DFT results

Crystal & Symmetry & Method & Remark & Energy of mixing from BaCu3O4 and BaCd3O4 in the Cmmm structure [meV/atom] \\
\hline
BaCdCu2O4 & Cmmm & PBEsol+SOC & doubtful: it includes the strain energy of another functional's geometry & 58.71 \\